Simulation summary

Q: What does transition-state theory on HSE06-D3(BJ)//r2SCAN+rVV10 give for bis(ethylcyclopentadienyl)ruthenium adsorbed on a full inhibitor layer of (3-aminopropyl)triethoxysilane (bound by APTES → SiC9H22NO3* + H*; 1.7 per nm²), less one molecule per cell, on amorphous Si3N4 with 4.3 NH2 and 4.3 NH per nm² (1.16 nm² cell) (remark: not checked against measurements; one patch of a glass that a learned potential made; the slab has a lower form; with estimated vibrations)?
A: The Ea(molecular desorption, 250 °C) in the Arrhenius rate law is 1.14 eV, the base-10 logarithm of the rate constant for desorption of the intact molecule in s⁻¹ at 150 °C is 4.6, the base-10 logarithm of the rate constant for desorption of the intact molecule in s⁻¹ at 250 °C is 7.2 and the base-10 logarithm of the rate constant for desorption of the intact molecule in s⁻¹ at 350 °C is 9.0.

Q: What does r2SCAN+rVV10 give for the reaction pyridine → C5H4N* + H* (by C-H scission, with the H going to the surface's N) on distorted bare cubic TaN(100) surface (cell footprint 1.54 nm²) (remark: a structure isn't fully relaxed; the ideal slab's distortion is peculiar to this cell)?
A: The H–N separation at the saddle point for the bond that forms is 1.17 Å, the dTS(C–H) of the bond cleaved in the reaction is 1.57 Å and the TS imaginary frequency (lower bound) is 1053 cm-1.

Q: What does optB88-vdW//r2SCAN+rVV10 give for the reaction [C3H2N2]H* + Hf(NMe2)4 → [C3H2N2]Hf(NMe2)3* + HNMe2 (Hf(NMe2)4 = tetrakis(dimethylamido)hafnium) at a full inhibitor layer of imidazole (bound by imidazole → C3H3N2* + ½ H2; 6.1 per nm²) on bare tungsten(110) (cell footprint 1.48 nm²) (remark: not checked against measurements)?
A: The transition-state energy referenced to the reactants at infinite separation is 0.53 eV, the barrier height measured from the adsorbed state is 1.39 eV, the reaction energy from the separated reactants to the adsorbed products is 0.53 eV and the reaction energy to the fully separated products, referenced to the separated reactants is 0.36 eV.

Q: What does transition-state theory on r2SCAN+rVV10 give for the reaction SiMe3(NEt2) → SiMe3* + NEt2* (with one of the surface's OH pulled off it and onto the Si, so that the unit has no bond to the surface; SiMe3(NEt2) = (diethylamino)trimethylsilane) on a-HfO2 slab with 6.7 surface OH per nm² (surface cell area 1.19 nm², p = 10 Pa) (remark: this method missed its lab check on sticking probabilities; a product has no bond to the surface, and might desorb; one patch of a glass that a learned potential made; the product can fall back, so it assumes a further step that takes 1 s; with estimated vibrations)?
A: The log10(r_net / s⁻¹) per site at 150 °C, competing reactions neglected is -11.5, the log10(r_net / s⁻¹) per site at 250 °C, competing reactions neglected is -12.2, the log10(r_net / s⁻¹) per site at 350 °C, competing reactions neglected is -13.0 and the log10(r_net / s⁻¹) per site at 450 °C, competing reactions neglected is -13.6.

Task: estimate the transition-state theory on r2SCAN+rVV10 result for bis(ethylcyclopentadienyl)ruthenium adsorbed on a full inhibitor layer of (dimethylamino)dimethyl(octyl)silane (bound by SiMe2(nOct)(NMe2) → SiC12H28N* + ½ H2; 1.9 per nm²), less one molecule per cell, on bare ruthenium(0001) (surface cell area 1.57 nm², p = 10 Pa) (remark: not checked against measurements; the reference layer relaxed to a lower form; with estimated vibrations).
Answer: log10(equilibrium coverage) of the molecularly adsorbed species at 250 °C, as a fraction of sites and with reactions neglected -2.1

Q: What does r2SCAN+rVV10 give for the reaction [C2H5S2]* + Ru(EtCp)2 → EtCp* + [C2H5S2]Ru(EtCp)* (Ru(EtCp)2 = bis(ethylcyclopentadienyl)ruthenium) at a full inhibitor layer of 1,2-ethanedithiol (bound by ethanedithiol → C2H5S2* + ½ H2; 3.4 per nm²), less one molecule per cell, on bare TiN(100) surface (cell footprint 1.78 nm²) (remark: not checked against measurements; an unconfirmed saddle; other bonds change too; the reference layer relaxed to a lower form)?
A: The transition-state energy referenced to the reactants at infinite separation is 1.05 eV and the barrier height measured from the adsorbed state is 2.30 eV.

Task: estimate the transition-state theory on optB88-vdW//r2SCAN+rVV10 result for the reaction Ru(dmpd)2 → Ru(dmpd)* + dmpd* (Ru(dmpd)2 = bis(2,4-dimethylpentadienyl)ruthenium) at a full inhibitor layer of butanethiol (bound by BuSH → C4H9S* + ½ H2; 6.1 per nm²) on bare copper(111) (surface cell area 1.48 nm², p = 10 Pa) (remark: not checked against measurements; a surface atom is drawn up, over an unknown barrier; from a constrained structure, not a true saddle; with estimated vibrations).
Answer: log10(k/s⁻¹) from the adsorbed state at 250 °C -22.9

Q: What does HSE06-D3(BJ)//r2SCAN+rVV10 give for the reaction O-H* + HfCl4 → O-HfCl3* + HCl at a full inhibitor layer of octylphosphonic acid (bound by OctPO3H2 + OH* → PC8H18O3* + H2O; 4.1 per nm²), less one molecule per cell, on a-SiO2 slab with 4.1 surface OH per nm² (cell footprint 1.45 nm²) (remark: not checked against measurements; one patch of a glass that a learned potential made; the reference layer relaxed to a lower form; the slab has a lower form)?
A: The reaction energy from the separated reactants to the adsorbed products is -1.25 eV and the reaction energy to the fully separated products, referenced to the separated reactants is -1.22 eV.

Task: estimate the rev-vdW-DF2//r2SCAN+rVV10 result for the reaction MoF6 → MoF4* + F* + F* at a full inhibitor layer of (dimethylamino)trimethylsilane (bound by SiMe3(NMe2) → SiC5H14N* + ½ H2; 2.0 per nm²), less one molecule per cell, on bare Mo(110) (1.54 nm² cell) (remark: not checked against measurements; other bonds change too).
Answer: reaction energy from the separated reactants to the adsorbed products -5.21 eV

Task: estimate the HSE06-D3(BJ)//r2SCAN+rVV10 result for the reaction O-H* + MoCl5 → O-MoCl4* + HCl at a full inhibitor layer of butylphosphonic acid (bound by BuPO3H2 + OH* → PC4H10O3* + H2O; 3.4 per nm²), less one molecule per cell, on OH-terminated a-MoO3 (4.1 OH/nm²) as a model for molybdenum native oxide (cell footprint 1.46 nm²) (remark: not checked against measurements; includes a rearrangement of the surface; one patch of a glass that a learned potential made; the reference layer relaxed to a lower form).
Answer: reaction energy to the fully separated products, referenced to the separated reactants -0.42 eV

Task: estimate the r2SCAN+rVV10 result for the reaction Ru(dmbd)(CO)3 → Ru(dmbd)(CO)2* + CO (Ru(dmbd)(CO)3 = tricarbonyl(2,3-dimethylbutadiene)ruthenium) on a-InGaZnO4 slab with 6.9 surface OH per nm² (cell footprint 1.16 nm²) (remark: not checked against measurements; one patch of a glass that a learned potential made; the slab has a lower form).
Answer: reaction energy from the separated reactants to the adsorbed products 0.04 eV, reaction energy to the fully separated products, referenced to the separated reactants 0.38 eV and desorption energy of the gaseous by-product 0.34 eV

Task: estimate the transition-state theory on optB88-vdW//r2SCAN+rVV10 result for methoxo(methyl)bis(methylcyclopentadienyl)hafnium adsorbed on Si(100)-(2×1), with one OH and one H on each dimer, and every OH on the same side of the row (1.18 nm² cell) (remark: not checked against measurements).
Answer: Ea(molecular desorption, 250 °C) in the Arrhenius rate law 1.12 eV, base-10 logarithm of the rate constant for desorption of the intact molecule in s⁻¹ at 150 °C 6.8, base-10 logarithm of the rate constant for desorption of the intact molecule in s⁻¹ at 250 °C 9.4, base-10 logarithm of the rate constant for desorption of the intact molecule in s⁻¹ at 350 °C 11.1 and base-10 logarithm of the rate constant for desorption of the intact molecule in s⁻¹ at 450 °C 12.3

Q: What does transition-state theory on r2SCAN+rVV10 give for H2O adsorbed on a full inhibitor layer of butylphosphonic acid (bound by BuPO3H2 → PC4H10O3* + H*; 2.8 per nm²) on w-CoO(0001) with a bridging OH density of 5.7 × 10¹⁴ cm⁻² (Co native oxide model) (cell footprint 1.40 nm²) (remark: this method missed its lab check on layers' densities and losses; includes a rearrangement of the surface)?
A: The Ea(molecular desorption, 250 °C) in the Arrhenius rate law is 0.37 eV, the log10 of the pre-exponential for desorption of the adsorbed molecule without reaction, in s⁻¹, at 250 °C is 16.6, the base-10 logarithm of the rate constant for desorption of the intact molecule in s⁻¹ at 150 °C is 12.2 and the base-10 logarithm of the rate constant for desorption of the intact molecule in s⁻¹ at 250 °C is 13.0.

Task: estimate the ωB97M-V//r2SCAN+rVV10 result for the reaction HfCl4 → HfCl3* + Cl* at a full inhibitor layer of aniline (bound by aniline → C6H6N* + H*; 2.7 per nm²) on Al2O3 (amorphous, bare surface) (cell footprint 1.11 nm²) (remark: not checked against measurements; one patch of a glass that a learned potential made).
Answer: transition-state energy referenced to the reactants at infinite separation 0.13 eV, barrier height measured from the adsorbed state 1.63 eV and ETS(inhibited) − ETS(uninhibited), each at its best site 2.83 eV